Computed values

Calculations on AgSb (P3m1, #156) with r2SCAN meta-GGA yield an average volume per atom of 23.3 Å3/atom.